DFT results

A neutral Sc atom on Al's site in Al-adatom-stabilized clean AlN(0001)-(2×2) surface (1.00 nm² cell) was studied in HSE06-D3(BJ)//r2SCAN+rVV10 (remark: r2SCAN+rVV10 missed its lab check), where its segregation energy from the fifth atomic layer to the top atomic layer (a site that bears an adatom) (negative if favourable) equals -0.35 eV, its segregation energy from the fifth atomic layer to the top atomic layer (a threefold site) (negative if favourable) equals -1.67 eV and its segregation energy from the fifth atomic layer to the third atomic layer (negative if favourable) equals 0.01 eV.